| Crystal | Symmetry | System | Functional | Remark | Average outward displacement of the defect's nearest neighbors [Å] |
|---|---|---|---|---|---|
| CGeSiSn | Pm | neutral vacant tin site (Va_{Sn}) (site 2 of 2), 32-atom cell | DFT (r2SCAN) | doubtful: the result may have an error that comes from the set-up or the analysis | 0.278 |